DFT (r2SCAN) predicts that GaAg₂Ba₂ (space group C2/m) has an average volume per atom of 32.5 A^3/atom. r2SCAN+U predicts that Ni₃Mn₂VP₆O₂₄ (space group P1) has an average volume per atom of 11.8 A^3/atom. r2SCAN+U gives Ti₂La₃Sr₂O₁₀ (space group Pm) an average volume per atom of 13.8 A^3/atom. DFT (r2SCAN) predicts that Ag₂La₄C (space group C2/m) has an average volume per atom of 27.8 A^3/atom. revTPSS gives FeNbSb (space group F4̄3m) an average volume per atom of 17.0 A^3/atom. r2SCAN+rVV10 gives Nb₆YCl₁₈ (space group R3̄) an average volume per atom of 25.0 A^3/atom. r2SCAN+rVV10 predicts that La6ReI10 (space group P-1) has an average volume per atom of 41.8 A^3/atom. r2SCAN+rVV10 predicts that U₂KCs₂S₇ (space group Cmcm) has an average volume per atom of 30.7 A^3/atom. DFT (r2SCAN) gives BiSn₂Sr₅ (space group I4/mcm) an average volume per atom of 37.7 A^3/atom. DFT (r2SCAN) predicts that NaTeF6 (space group P312) has an average volume per atom of 15.2 A^3/atom. DFT (r2SCAN) gives Sr₅Ge₂As (space group I4/mcm) an average volume per atom of 31.9 A^3/atom. DFT (r2SCAN) gives In₂Ba₄O (space group P1̄) an average volume per atom of 39.6 A^3/atom.